{"compound": "trigonal In3P2Sb", "space_group": "P3m1, no. 156", "system": "Ge_Sb defect, +2% equibiaxial strain in (0001) ∥ cubic {111}, replacing 1 in every 4", "method": "PBEsol", "remark": "doubtful: the moment doesn't fit the electron count, so bands are partly filled on this k-mesh", "net spin moment of the cell [μB]": 0.631, "largest spin moment on one atom [μB]": 0.084}